DFT results

CoPdPt6Si2Ge2 (P1), 2 + 2 superlattice by r2SCAN (remark: doubtful: it includes the strain energy of another functional's geometry) → formation energy per atom -0.4 eV atom⁻¹
AgAuAl2 (Pm), 1 + 1 superlattice by r2SCAN-L (remark: doubtful: it includes the strain energy of another functional's geometry) → formation energy per atom -0.2 eV atom⁻¹